First-principles data

NiAl3 in P21/m, (010) surface, 4.3 Å film
functional: DFT (PBE)
remark: doubtful
density of states within about 0.2 eV of the Fermi level: 0.555 states/eV per atom

Fe2SSe in P4mm, no. 99, 2D sheet, 3 ML
functional: rev-vdW-DF2
remark: doubtful
density of states within about 0.2 eV of the Fermi level: 0.628 states/eV per atom

NaHg, (001) film, about 8 Å thick
functional: WC
density of states within about 0.2 eV of the Fermi level: 0.445 states/eV per atom

Cr2NCl in P3m1, no. 156, (11-20) face, slab thickness = 7.8 Å
functional: DFT (PBE)
remark: doubtful
density of states within about 0.2 eV of the Fermi level: 0.782 states/eV per atom

TiCrC2 in R-3m, no. 166
functional: DFT (PBE)
remark: doubtful
density of states within about 0.2 eV of the Fermi level: 0.505 states/eV per atom
mean Fermi velocity: 2.766 10⁵ m/s
shear modulus (Hill average): 196.8 GPa
Young's modulus (Hill average): 480.7 GPa
elastic constant C11: 537.6 GPa
elastic constant C12: 161.6 GPa

CeAl3, (111) film, about 10 Å thick, with Y for the outermost Ce
functional: DFT-LDA
density of states within about 0.2 eV of the Fermi level: 1.033 states/eV per atom

Mo2C in Pbcn, (010) surface, 12.1 Å film
functional: DFT (PBEsol)
density of states within about 0.2 eV of the Fermi level: 0.656 states/eV per atom

Co in Fm-3m, no. 225
functional: DFT (PBE)
remark: doubtful
density of states within about 0.2 eV of the Fermi level: 2.262 states/eV per atom
mean Fermi velocity: 3.023 10⁵ m/s

VW3Ge2Si6 in C2/m, no. 12, (100) face, slab thickness = 11.8 Å
functional: DFT (PBEsol)
density of states within about 0.2 eV of the Fermi level: 0.580 states/eV per atom

TiNbB2 in Pmn21, (100) surface, 9.3 Å film
functional: DFT (PBEsol)
density of states within about 0.2 eV of the Fermi level: 0.541 states/eV per atom

InSbTe3 in R3m, no. 160
functional: rev-vdW-DF2
remark: doubtful
density of states within about 0.2 eV of the Fermi level: 0.185 states/eV per atom

CoCuAl2 in P4/mmm, (110) surface, 4.0 Å film
functional: PW91
density of states within about 0.2 eV of the Fermi level: 0.659 states/eV per atom
spin polarisation near the Fermi level: -32.71 %
largest spin moment on one atom: 0.741 μB